According to r²SCAN+rVV10, the reaction Ru(tmm)(CO)3 → C7H5O3Ru* + H* (by C-H scission; Ru(tmm)(CO)3 = tricarbonyl(trimethylenemethane)ruthenium) at a full inhibitor layer of aniline (bound by aniline → C6H6N* + ½ H2; 2.0 per nm²), less one molecule per cell, on bare W(110) (1.48 nm² cell) has a TS bond length of the reacting C–H pair of 1.60 Å, a TS bond length of the reacting H–W pair of 1.79 Å and a TS bond length of the reacting C–W pair of 2.28 Å.